Calculations on the reaction Si-O + NH3 → Si-NH2 + H-O of one molecule with one Si-O bond in standard-density a-SiO2 network prepared by the bond-switch technique (one bond selected for low ETS, r = 1.63 Å, CN(attacked Si) = 4 O, CN(leaving O) = 2 Si, θ(Si–O–Si) = 133°) with PBE0-D3(BJ) on r2SCAN+rVV10 geometries (remark: the same calculation in r2SCAN+rVV10 missed its lab check on reaction energies; the glass is a bond-switching model) yield a ΔE_rxn (vs. free molecule + empty glass, negative = favourable) of -0.06 eV.
With r2SCAN+rVV10//rev-vdW-DF2, we obtain for the elementary step MoO(N(CH3)2)* → Mo(N(CH3)2)* + O* over Mo(111) (remark: this method puts whole depositions too far uphill) an energy of reaction with all species adsorbed separately of 0.31 eV.
With optB88-vdW//rev-vdW-DF2, we obtain for the surface reaction CH3NC(CH3)O(ads) + O(ads) → CH3C(O)NCH2(ads) + OH(ads) on Rh(111) (remark: not checked against measurements) an energy of reaction with all species adsorbed separately of 0.19 eV.
Calculations on the reaction OSiO* → SiO* + O* on Al-terminated RuAl(100) with r2SCAN+rVV10//rev-vdW-DF2 (remark: not checked against measurements) yield an energy of reaction with all species adsorbed separately of 1.07 eV.